Calculated properties

According to r²SCAN, ordered Sc0.5In0.5N [#123] (+3.6% uniaxial strain along [110], other dimensions held) has an energy relative to the unstrained cell of 14.42 meV/atom and a uniaxial stress, positive in tension of 9.898 GPa.